With DFT (LDA), we obtain for La- and Mo-codoped o-Hf₀.₅Zr₀.₅O₂ (Pca2₁), La at 12.5% and Mo at 6.25% of the cation sublattice (zero stress, single Hf₁₃Zr₁₃La₄Mo₂O₆₄ SQS, homogeneous polarization switching via the tetragonal phase) (remark: the same calculation in r2SCAN+rVV10 missed its lab check; probably an upper bound; real films switch at far lower fields) an intrinsic coercive field from the path's steepest slope (forward) of 5.8 MV/cm and an intrinsic coercive field from the path's steepest slope (backward) of 5.4 MV/cm.
With DFT (LDA), we obtain for polar orthorhombic (Pca21) HfO₂ with Y on 12.5% of the cation sites and compensating vacancies on 3.12% of the O sites ((001) thin film, in-plane biaxial strain 0%, one Hf₂₈Y₄O₆₂ quasirandom supercell, homogeneous ferroelectric switching along the Pbcm path in which O²⁻ penetrates the cation planes) (remark: the same calculation in r2SCAN+rVV10 missed its lab check; real films switch at far lower fields) an intrinsic coercive field from the path's steepest slope (forward) of 22.5 MV/cm and an intrinsic coercive field from the path's steepest slope (backward) of 29.9 MV/cm.
With r2SCAN+rVV10, we obtain for wurtzite Al₀.₇₅Sc₀.₂₅N co-doped with Ca (8.33% of cation sites) and Zr (8.33% of cation sites) (cell relaxed to zero stress, single Al₂₈Sc₁₂Zr₄Ca₄N₄₈ SQS, all units switched together via the layered hexagonal phase) (remark: this method missed its lab check; real films switch at far lower fields) an intrinsic coercive field from the path's steepest slope (forward) of 11.8 MV/cm and an intrinsic coercive field from the path's steepest slope (backward) of 10.8 MV/cm.
With r2SCAN+rVV10, we obtain for Ge- and Ce-codoped o-Hf₀.₅Zr₀.₅O₂ (Pca2₁), Ge at 6.25% and Ce at 6.25% of the cation sublattice (zero stress, single Hf₁₄Zr₁₄Ge₂Ce₂O₆₄ SQS, homogeneous polarization switching via Pbcm, O ions crossing the cation planes) (remark: this method missed its lab check; real films switch at far lower fields) an intrinsic coercive field from the path's steepest slope (forward) of 18.0 MV/cm and an intrinsic coercive field from the path's steepest slope (backward) of 17.0 MV/cm.
With DFT-r2SCAN, we obtain for wurtzite GaN with Be on 25% of the cation sites and Zr on 25% of the cation sites (stress-free, one quasi-random Ga24Be12Zr12N48 cell, uniform polarization reversal through the layered hexagonal structure) (remark: the same calculation in r2SCAN+rVV10 missed its lab check; real films switch at far lower fields) an intrinsic coercive field from the path's steepest slope (forward) of 23.5 MV/cm and an intrinsic coercive field from the path's steepest slope (backward) of 20.2 MV/cm.
Calculations on polar orthorhombic (Pca21) Hf₀.₅Zr₀.₅O₂ with Sr on 3.12% of the cation sites and compensating vacancies on 1.56% of the O sites ((111) thin film, in-plane biaxial strain -3%, one Zr₁₆Hf₁₅SrO₆₃ quasirandom supercell, homogeneous ferroelectric switching with the path passing through the tetragonal polymorph) with r2SCAN+rVV10 (remark: this method missed its lab check; the tetragonal structure is distorted; real films switch at far lower fields) yield an intrinsic coercive field from the path's steepest slope (forward) of 16.5 MV/cm and an intrinsic coercive field from the path's steepest slope (backward) of 9.3 MV/cm.
Calculations on polar orthorhombic (Pca21) ZrO₂ with La on 6.25% of the cation sites and compensating vacancies on 1.56% of the O sites ((001) thin film, in-plane biaxial strain +3%, one Zr₃₀La₂O₆₃ quasirandom supercell, homogeneous ferroelectric switching along the Pbcm path in which O²⁻ penetrates the cation planes) with DFT (LDA) (remark: the same calculation in r2SCAN+rVV10 missed its lab check; real films switch at far lower fields) yield an intrinsic coercive field from the path's steepest slope (forward) of 13.5 MV/cm and an intrinsic coercive field from the path's steepest slope (backward) of 13.1 MV/cm.
Calculations on wurtzite AlN with Mg on 8.33% of the cation sites and Hf on 8.33% of the cation sites ((0001) film at +2% biaxial strain, one quasi-random Al40Mg4Hf4N48 cell, uniform polarization reversal through the layered hexagonal structure) with DFT-PBEsol (remark: the same calculation in r2SCAN+rVV10 missed its lab check; real films switch at far lower fields) yield an intrinsic coercive field from the path's steepest slope (forward) of 17.7 MV/cm and an intrinsic coercive field from the path's steepest slope (backward) of 17.4 MV/cm.
Calculations on polar orthorhombic (Pca21) HfO₂ with La on 6.25% of the cation sites and compensating vacancies on 1.56% of the O sites ((001) thin film, in-plane biaxial strain 0%, one Hf₃₀La₂O₆₃ quasirandom supercell, homogeneous ferroelectric switching with the path passing through the tetragonal polymorph) with DFT-r2SCAN (remark: the same calculation in r2SCAN+rVV10 missed its lab check; the tetragonal structure is distorted; real films switch at far lower fields) yield an intrinsic coercive field from the path's steepest slope (forward) of 15.2 MV/cm and an intrinsic coercive field from the path's steepest slope (backward) of 10.1 MV/cm.
With DFT-r2SCAN, we obtain for polar orthorhombic (Pca21) Hf0.5Zr0.5O2 with Sc on 12.5% of the cation sites and compensating vacancies on 3.12% of the O sites ((111) film at 0% biaxial strain, one quasi-random Hf14Zr14Sc4O62 cell, uniform polarization reversal with oxygen crossing the cation planes, through Pbcm) (remark: the same calculation in r2SCAN+rVV10 missed its lab check; real films switch at far lower fields) an intrinsic coercive field from the path's steepest slope (forward) of 20.6 MV/cm and an intrinsic coercive field from the path's steepest slope (backward) of 18.8 MV/cm.
With DFT-PBEsol, we obtain for wurtzite Al₀.₆₇Sc₀.₃₃N co-doped with Ca (2.08% of cation sites) and Ti (2.08% of cation sites) (cell relaxed to zero stress, single Al₃₀Sc₁₆TiCaN₄₈ SQS, all units switched together via the layered hexagonal phase) (remark: the same calculation in r2SCAN+rVV10 missed its lab check; real films switch at far lower fields) an intrinsic coercive field from the path's steepest slope (forward) of 8.0 MV/cm and an intrinsic coercive field from the path's steepest slope (backward) of 7.7 MV/cm.
Calculations on Mg- and Ta-codoped o-Hf₀.₅Zr₀.₅O₂ (Pca2₁), Mg at 3.12% and Ta at 6.25% of the cation sublattice (zero stress, single Zr₁₅Hf₁₄Ta₂MgO₆₄ SQS, homogeneous polarization switching via Pbcm, O ions crossing the cation planes) with DFT-r2SCAN (remark: the same calculation in r2SCAN+rVV10 missed its lab check; real films switch at far lower fields) yield an intrinsic coercive field from the path's steepest slope (forward) of 16.2 MV/cm and an intrinsic coercive field from the path's steepest slope (backward) of 16.4 MV/cm.
Calculations on polar orthorhombic (Pca21) HfO₂ with Lu on 6.25% of the cation sites and compensating vacancies on 1.56% of the O sites ((001) thin film, in-plane biaxial strain 0%, one Hf₃₀Lu₂O₆₃ quasirandom supercell, homogeneous ferroelectric switching along the Pbcm path in which O²⁻ penetrates the cation planes) with DFT (LDA) (remark: the same calculation in r2SCAN+rVV10 missed its lab check; real films switch at far lower fields) yield an intrinsic coercive field from the path's steepest slope (forward) of 20.0 MV/cm and an intrinsic coercive field from the path's steepest slope (backward) of 19.4 MV/cm.
With r2SCAN+rVV10, we obtain for polar orthorhombic (Pca21) Hf₀.₅Zr₀.₅O₂ with Ba on 3.12% of the cation sites and compensating vacancies on 1.56% of the O sites ((111) thin film, in-plane biaxial strain -2%, one Zr₁₆Hf₁₅BaO₆₃ quasirandom supercell, homogeneous ferroelectric switching along the Pbcm path in which O²⁻ penetrates the cation planes) (remark: this method missed its lab check; real films switch at far lower fields) an intrinsic coercive field from the path's steepest slope (forward) of 15.7 MV/cm and an intrinsic coercive field from the path's steepest slope (backward) of 17.9 MV/cm.
With DFT-PBEsol, we obtain for wurtzite Al₀.₆₇Sc₀.₃₃N containing 16.7 at.% yttrium relative to total cations ((0001) thin film, in-plane biaxial strain 0%, one Al₂₄Sc₁₆Y₈N₄₈ quasirandom supercell, homogeneous ferroelectric switching along the path through the planar h-BN-like configuration) (remark: the same calculation in r2SCAN+rVV10 missed its lab check; real films switch at far lower fields) an intrinsic coercive field from the path's steepest slope (forward) of 14.3 MV/cm and an intrinsic coercive field from the path's steepest slope (backward) of 14.7 MV/cm.
With DFT-PBEsol, we obtain for Pca2₁ Hf₀.₅Zr₀.₅O₂ ((011) thin film, in-plane biaxial strain -1%, one Hf₁₆Zr₁₆O₆₄ quasirandom supercell, homogeneous ferroelectric switching along the Pbcm path in which O²⁻ penetrates the cation planes) (remark: the same calculation in r2SCAN+rVV10 missed its lab check; real films switch at far lower fields) an intrinsic coercive field from the path's steepest slope (forward) of 16.4 MV/cm and an intrinsic coercive field from the path's steepest slope (backward) of 16.4 MV/cm.
With DFT-r2SCAN, we obtain for wurtzite ZnO containing 25 at.% cadmium relative to total cations ((0001) thin film, in-plane biaxial strain -3%, one Zn₃₆Cd₁₂O₄₈ quasirandom supercell, homogeneous ferroelectric switching along the path through the planar h-BN-like configuration) (remark: the same calculation in r2SCAN+rVV10 missed its lab check; real films switch at far lower fields) an intrinsic coercive field from the path's steepest slope (forward) of 43.1 MV/cm and an intrinsic coercive field from the path's steepest slope (backward) of 42.3 MV/cm.
With DFT (LDA), we obtain for polar o-phase (Pca21) ZrO₂ containing uncompensated O vacancies at a site concentration of 1.56% ((001) film, -2% biaxial strain, Zr₃₂O₆₃ supercell, uniform polarization reversal via the tetragonal phase) (remark: the same calculation in r2SCAN+rVV10 missed its lab check; real films switch at far lower fields) an intrinsic coercive field from the path's steepest slope (forward) of 10.6 MV/cm and an intrinsic coercive field from the path's steepest slope (backward) of 10.6 MV/cm.
Calculations on wurtzite Al₀.₇₅Sc₀.₂₅N co-doped with Mg (4.17% of cation sites) and Zr (4.17% of cation sites) (cell relaxed to zero stress, single Al₃₂Sc₁₂Zr₂Mg₂N₄₈ SQS, all units switched together via the layered hexagonal phase) with DFT-r2SCAN (remark: the same calculation in r2SCAN+rVV10 missed its lab check; real films switch at far lower fields) yield an intrinsic coercive field from the path's steepest slope (forward) of 14.3 MV/cm and an intrinsic coercive field from the path's steepest slope (backward) of 13.2 MV/cm.
Calculations on wurtzite AlN co-doped with Li (8.33% of cation sites) and Ti (16.7% of cation sites) (cell relaxed to zero stress, single Al₃₆Ti₈Li₄N₄₈ SQS, all units switched together via the layered hexagonal phase) with DFT (LDA) (remark: the same calculation in r2SCAN+rVV10 missed its lab check; real films switch at far lower fields) yield an intrinsic coercive field from the path's steepest slope (forward) of 9.6 MV/cm and an intrinsic coercive field from the path's steepest slope (backward) of 11.2 MV/cm.
Calculations on polar orthorhombic (Pca21) ZrO2 with N on 3.12% of the anion sites and compensating vacancies on 1.56% of the O sites ((001) film at -2% biaxial strain, Zr32O61N2 cell, uniform polarization reversal through the tetragonal structure) with DFT-r2SCAN (remark: the same calculation in r2SCAN+rVV10 missed its lab check; real films switch at far lower fields) yield an intrinsic coercive field from the path's steepest slope (forward) of 9.1 MV/cm and an intrinsic coercive field from the path's steepest slope (backward) of 6.4 MV/cm.
Calculations on wurtzite AlN co-doped with Mg (16.7% of cation sites) and Ti (16.7% of cation sites) ((0001) thin film, in-plane biaxial strain -2%, one Al₃₂Mg₈Ti₈N₄₈ quasirandom supercell, homogeneous ferroelectric switching along the path through the planar h-BN-like configuration) with DFT-PBEsol (remark: the same calculation in r2SCAN+rVV10 missed its lab check; real films switch at far lower fields) yield an intrinsic coercive field from the path's steepest slope (forward) of 32.4 MV/cm and an intrinsic coercive field from the path's steepest slope (backward) of 31.8 MV/cm.
With DFT-PBEsol, we obtain for polar orthorhombic (Pca21) Hf₀.₅Zr₀.₅O₂ with Be on 3.12% of the cation sites and compensating vacancies on 1.56% of the O sites ((111) thin film, in-plane biaxial strain -2%, one Zr₁₆Hf₁₅BeO₆₃ quasirandom supercell, homogeneous ferroelectric switching with the path passing through the tetragonal polymorph) (remark: the same calculation in r2SCAN+rVV10 missed its lab check; the tetragonal structure is distorted; real films switch at far lower fields) an intrinsic coercive field from the path's steepest slope (forward) of 15.0 MV/cm and an intrinsic coercive field from the path's steepest slope (backward) of 7.2 MV/cm.
Calculations on wurtzite AlN with Mg on 18.8% of the cation sites and compensating vacancies on 6.25% of the N sites (stress-free, one quasi-random Al39Mg9N45 cell, uniform polarization reversal through the layered hexagonal structure) with DFT (LDA) (remark: the same calculation in r2SCAN+rVV10 missed its lab check; real films switch at far lower fields) yield an intrinsic coercive field from the path's steepest slope (forward) of 14.9 MV/cm and an intrinsic coercive field from the path's steepest slope (backward) of 14.7 MV/cm.
Calculations on Sr- and Ta-codoped o-ZrO₂ (Pca2₁), Sr at 6.25% and Ta at 12.5% of the cation sublattice (zero stress, single Zr₂₆Ta₄Sr₂O₆₄ SQS, homogeneous polarization switching via the tetragonal phase) with DFT-r2SCAN (remark: the same calculation in r2SCAN+rVV10 missed its lab check; probably an upper bound; the tetragonal structure is distorted; real films switch at far lower fields) yield an intrinsic coercive field from the path's steepest slope (forward) of 11.9 MV/cm and an intrinsic coercive field from the path's steepest slope (backward) of 6.8 MV/cm.